{"compound": "orthorhombic beryllium chromium selenide (Be₁₁CrSe₁₂)", "space_group": "Fdd2", "method": "r2SCANh", "mean atomic volume [Å3/atom]": 19.5}
{"compound": "La2BiO2", "space_group": "I4/mmm", "method": "DFT-r2SCAN", "incompressibility [GPa]": 64}
{"compound": "Hf3Ti3C2N3", "space_group": "P21/m", "method": "DFT-r2SCAN", "net magnetization [μB per atom]": 0.00}
{"compound": "LuCo2Sn", "space_group": "Fm-3m", "method": "DFT-r2SCAN", "mean atomic volume [Å3/atom]": 16.1}
{"compound": "monoclinic calcium nickel iridium oxide (Ca₂NiIrO₆)", "space_group": "P2₁/c", "method": "r2SCAN+U", "rigidity modulus [GPa]": 70, "Young modulus [GPa]": 184}
{"compound": "1T-VS₂", "method": "r2SCAN+rVV10", "remark": "the magnetic order is undecided", "largest local moment [μ_B]": 1.04, "magnetisation μ0M [T]": 0.22, "energy change from FM to the most stable non-FM ordering [meV per magnetic atom]": 3}
{"compound": "monoclinic indium hafnium zirconium sulfide (InHf₂ZrS₆)", "space_group": "Cm", "system": "(0001) face", "method": "r2SCAN+rVV10", "γ_surf [J m⁻²]": 0.16}
{"compound": "rhombohedral rubidium dysprosium telluride (RbDyTe₂)", "space_group": "R3̄m", "method": "r2SCAN+rVV10", "incompressibility [GPa]": 32}
{"compound": "monoclinic intermetallic LiPt₄Cu₇", "space_group": "P2/m", "method": "DFT-r2SCAN", "calculated density [g/cc]": 13.30, "E_compound − E_competing phases [meV per atom]": 59, "cohesive energy of the solid [eV atom⁻¹]": 4.49, "DOS at the Fermi level [per eV per atom]": 0.41}
{"compound": "PdPtAl2", "space_group": "P4/mmm", "method": "r2SCAN+rVV10", "calculated band gap [eV]": 0.00}
{"compound": "orthorhombic iron boride (FeB₂)", "space_group": "Pmmn", "method": "DFT-r2SCAN", "incompressibility [GPa]": 278}
{"compound": "monoclinic intermetallic VRhIr₂Pt₂", "space_group": "C2/m", "method": "DFT-r2SCAN", "largest local moment [μ_B]": 0.56, "magnetisation μ0M [T]": 0.00, "magnitude of the spin polarisation of the Fermi-level density of states [%]": 0.00, "energy change from FM to the most stable non-FM ordering [meV per magnetic atom]": -6}
{"compound": "LiCa3GdPd11O16", "space_group": "Cm", "method": "DFT-HSE06", "calculated band gap [eV]": 0.74}
{"compound": "tetragonal BaNi₂AsP", "space_group": "I4mm", "method": "DFT-r2SCAN", "rigidity modulus [GPa]": 35, "Young modulus [GPa]": 92}
{"compound": "Na4Si3B3O12I", "space_group": "P-43n", "method": "r2SCAN+rVV10", "calculated density [g/cc]": 2.95, "E_compound − E_competing phases [meV per atom]": 29, "cohesive energy of the solid [eV atom⁻¹]": 5.82}
{"compound": "rhombohedral sodium hafnium nitride (NaHf₄N₅)", "space_group": "R3̄m", "method": "DFT-r2SCAN", "rigidity modulus [GPa]": 112, "Young modulus [GPa]": 279}